| formula | symmetry | case | theory | remark | formation energy [eV] |
|---|---|---|---|---|---|
| KBr3 | R-3m | V_Br^{0} center (2-fold site), 32-atom cell, Br-rich growth conditions | r2SCAN+D4 | doubtful: it includes the strain energy of another functional's geometry | 1.5 |
| AgSn2InTe4 | P2/m | V_Ag^{0} center, 32 atoms per supercell, pure elements as reference | HSE06 | doubtful: it includes the strain energy of another functional's geometry | 0.4 |
| MgPd4Zn3 | P4/mmm | neutral Pd-on-Mg antisite, 32-atom cell, from the pure elements | r2SCAN | - | 1.0 |
| Ca4Te3Se | Pm-3m | neutral Te-on-Se antisite, 32-atom cell, from the pure elements | HSE06 | - | 0.4 |
| In7NP6 | Imm2 | neutral P vacancy (site 3 of 3), 28-atom cell, from the pure elements | r2SCAN | - | 2.4 |
| LiLa2FeO6 | R-3 | V_La^{0} center, 40 atoms per supercell, pure elements as reference | r2SCAN+rVV10 | not the ground state; doubtful: it includes the strain energy of another functional's geometry | 14.1 |
| LiAgPb2Cl6 | R3 | neutral Ag-on-Pb antisite (site 1 of 2), 40-atom cell, from the pure elements | PBEsol | - | 2.7 |
| Hf2AgCu | P4mm | V_Hf^{0} center (next to 4 Ag, 2 Cu and 8 Hf), 32 atoms per supercell, pure elements as reference | r2SCAN+SOC | doubtful: it includes the strain energy of another functional's geometry | 3.0 |